With DFT (r2SCAN), we obtain for a Ga atom (neighbours O at 1.78, 1.84 and 1.85 Å; H at 1.61 Å; nearest metal Ga at 2.80 Å; 1.61 Å from the defect) at an O vacancy holding two H (charge 0; as two H on metals; the missing O was bonded to 3 Ga; nearest metals Ga at 1.6 Å, Ga at 2.0 Å, Ga at 2.1 Å, Ga at 3.5 Å and Ga at 3.5 Å) in amorphous Ga-Zn oxide (Ga:Zn = 5:1) (remark: not checked against measurements; a learned potential made the glass; with the core hole its sign may differ) an initial-state Ga 1s binding-energy shift (relative to its element's mean in the defect-free film) of 0.35 eV and an initial-state Ga 1s binding-energy shift (relative to the same atom without the defect) of 0.17 eV.
Calculations on a Ga atom (bonded to 4 O; 2.41 Å from the defect) at interstitial H (charge -1; as a hydroxyl; nearest metals Ga at 2.3 Å, In at 2.4 Å, Ga at 2.4 Å, Ga at 2.6 Å and In at 3.0 Å) in non-crystalline InGaZnO4 with DFT (r2SCAN) (remark: not checked against measurements; a learned potential made the glass; metals trap two of the electrons, and in HSE06 such forms are almost never as stable as charge +1; includes a lasting rearrangement of the glass; without the cell's charged background, about 0.2 eV higher per unit of positive charge; with the core hole its sign may differ) yield an initial-state Ga 1s binding-energy shift (relative to its element's mean in the defect-free film) of 0.36 eV and an initial-state Ga 1s binding-energy shift (relative to the same atom without the defect) of 0.29 eV.
Calculations on a Ga atom (bonded to 5 O; 3.51 Å from the defect) at an O vacancy holding one H (charge -1; as H on metal; the missing O was bonded to 1 In and 3 Ga; nearest metals Ga at 1.5 Å, Ga at 2.1 Å, Ga at 2.1 Å, In at 2.3 Å and In at 3.5 Å) in a-InGaO (In:Ga = 1:5) with DFT (r2SCAN) (remark: not checked against measurements; a learned potential made the glass; metals trap two of the electrons, and in HSE06 such forms are almost never as stable as charge +1; without the cell's charged background, about 0.2 eV higher per unit of positive charge; with the core hole its sign may differ) yield an initial-state Ga 1s binding-energy shift (relative to its element's mean in the defect-free film) of 0.01 eV and an initial-state Ga 1s binding-energy shift (relative to the same atom without the defect) of -0.12 eV.
With DFT (r2SCAN), we obtain for a Ga atom (bonded to 5 O; 3.71 Å from the defect) at an O vacancy holding one H (charge +1; as H on metal; the missing O was bonded to 1 In and 2 Ga; nearest metals Ga at 1.9 Å, In at 2.5 Å, Ga at 2.9 Å, Ga at 2.9 Å and Ga at 3.3 Å) in amorphous mixed oxide of indium, gallium and zinc in the atomic proportions 1:4:1 (remark: not checked against measurements; a learned potential made the glass; without the cell's charged background, about 0.2 eV higher per unit of positive charge; with the core hole its sign may differ) an initial-state Ga 1s binding-energy shift (relative to its element's mean in the defect-free film) of -0.24 eV and an initial-state Ga 1s binding-energy shift (relative to the same atom without the defect) of 0.14 eV.